Simulation summary

Calculations on H₄MgNi₇ (I4/mmm) with DFT (PBE) yield a cell volume per atom of 8.3 A^3/atom.
With r²SCAN+U, we obtain for LiO₄V₂ (Imma) a density of 4.01 g cm⁻³ and an energy above the convex hull of competing phases of 23 meV/atom.
With DFT (PBE), we obtain for Cs₂CuS₄V (Fddd) (no spin) a density of 3.43 g cm⁻³ and an atomisation energy per atom of 3.90 eV atom⁻¹.
Calculations on B₂GdMg₂Rh₅ (Cmmm) with DFT (r2SCAN) yield a density of 8.92 g cm⁻³, an energy above the convex hull of competing phases of -12 meV/atom, an atomisation energy per atom of 5.39 eV atom⁻¹ and a density of states at the Fermi level of 0.30 per eV per atom.
With hybrid DFT (HSE06), we obtain for Se₃SnTi (Pnma) a calculated smallest valence-to-conduction band separation at the same k-point of 0.64 eV.
With DFT (r2SCAN), we obtain for MnO2 (P42/m) a total magnetic moment per atom of 0.00 μB/atom.
Calculations on N₂SiSr (P2₁/c) with DFT (PBE) yield a density of 4.22 g cm⁻³, an energy above the convex hull of competing phases of -78 meV/atom and an atomisation energy per atom of 5.34 eV atom⁻¹.
With DFT (r2SCAN), we obtain for Ir₃Sc₂Si₂ (Pbam) an E_form of -1.05 eV atom⁻¹.